Simulation summary

[PBE+D3(BJ)] cesium mercury selenide (Cs₂HgSe) (Fm-3m): isotropic Poisson ratio (VRH) = 0.274, longitudinal sound velocity v_l (polycrystalline) = 2.100 km/s, v_t (polycrystal) = 1.172 km/s, θ_D from the mean sound velocity = 114.5 K
[DFT-PBE] AlB2-type VB2 (P6/mmm), -1% biaxial strain in the (0001) plane: frequency of the lowest Γ-point optical mode (negative values denote imaginary frequencies) = 477.5 cm-1
[WC] cesium rubidium yttrium chloride (Cs₂RbYCl₆) (Fm-3m) (remark: doubtful): reciprocal of the direction-averaged inverse hole effective mass = 2.574 m₀
[PET-OMat-S (machine-learned potential)] Ge₂Sc₂STe₄ (Cm): E_f = -0.7 eV/atom
[DFT-PBE] palladium nickel silicide (PdNi₇Si₈) (Pm), under biaxial strain of -0.5% in the (010) plane: maximum first-shell Si–neighbour separation r_max = 2.793 Å, out-of-plane strain ε_⊥ for the (010) orientation = 0.720 %
[r²SCAN+rVV10] ZnGeO₂ (P4mm), P = 1 GPa (remark: doubtful): effective mass of electrons = 0.56 m₀
[HSEsol] copper cobalt tin selenide (Fmm2), P = 3 GPa: largest on-site spin moment = 2.341 μB
[SevenNet-0 (machine-learned potential)] AgBr (F-43m): bulk elastic modulus = 31 GPa; vs experiment: AgBr (Fm-3m): bulk modulus 40.6 GPa
[DFT-PBE] Pt₃SSe₅, isolated sheet (remark: doubtful): valence band maximum below the vacuum level = 5.9 eV
[PET-MAD-S 1.6 (machine-learned potential)] LiBeBi intermetallic (P6₃/mmc): E_f = 0.0 eV/atom
[DFT-PBE] Sb3GaSe4Te2, sheet, +3% biaxial strain in its plane (remark: without LO-TO splitting): top zone-centre optical mode = 225 cm-1
[PET-MAD-S 1.6 (machine-learned potential)] LaAlRu intermetallic (Imma): atomic volume = 20 Å^3/atom
[PW91] lanthanum yttrium aluminum oxide (LaYAl₂O₆) (R32): calculated electronic band gap = 4.6 eV
[DFT-PBEsol] ordered In₀.₅Ga₀.₂₅Al₀.₂₅Sb (P-4m2), under biaxial strain of -1.2% in the (001) plane: atomic volume = 31 Å^3/atom
[PBE+D3(BJ)] tungsten titanium rhenium sulfide (WTi₂ReS₈) (P-6m2): magnetization M = 0.0 μ_B/atom
[PBE+D3(BJ)] ordered Ge₀.₉Si₀.₁ (I-4m2) (remark: without LO-TO splitting): top zone-centre optical mode = 386 cm-1